Within HSE06, the point defect V_Rh× in Zn₄RhY (No. 216) (24 atoms per supercell) is found to have a calculated energy of the lowest unoccupied state relative to the highest occupied state of 0.000 eV.
Within PBEsol, the point defect Cᵢ× in Fe₂Ge₃ (No. 116) (40 atoms per supercell) is found to have a calculated energy of the lowest unoccupied state relative to the highest occupied state of 0.000 eV.
Within LDA, a neutral P vacancy (site 3 of 4) in Al5P4Sb (Cm) (30-atom cell) is found to have a calculated energy of the lowest unoccupied state relative to the highest occupied state of 0.000 eV.
Ir substituting for Os in OsHCl6 (C2/m) (1 in 4) was studied in HSE06, where its calculated energy of the lowest unoccupied state relative to the highest occupied state equals 0.818 eV, its net spin magnetic moment per cell equals 1 μ_B and its largest on-site spin moment equals 1.796 μ_B.
Within LDA, the point defect Al_Sn (site 1 of 2) in Sn₂Ge₉Si (No. 156) (1 out of 8) is found to have a calculated energy of the lowest unoccupied state relative to the highest occupied state of 0.000 eV.
The point defect N_O (3-fold site) in H₂PbAlO₂F₃ (No. 2) (1 out of 8) was studied in r2SCAN+rVV10, where its calculated energy of the lowest unoccupied state relative to the highest occupied state equals 1.980 eV.
Within r2SCAN+D3(BJ), Cu substituting for Mg in MgLa2PtO6 (P21/c) (1 in 4) is found to have a calculated energy of the lowest unoccupied state relative to the highest occupied state of 0.159 eV.
Within LDA, the point defect Ga_P× (site 3 of 3) in Ga₈NP₇ (No. 146) (32 atoms per supercell) is found to have a calculated energy of the lowest unoccupied state relative to the highest occupied state of 0.000 eV.